DFT results

Q: What does r2SCAN+rVV10 give for orthorhombic Ba2BeSb2 (#72)?
A: The conduction-band density-of-states effective mass is 0.55 m_0, the conduction-band effective DOS at 300 K is 1e+19 cm⁻³, the gap to the next-higher conduction band is 0.10 eV, the hole effective mass m_h* is 0.54 m_0, the valence band DOS mass is 1.5 m_0 and the VB effective density of states at 300 K is 4.5e+19 cm⁻³.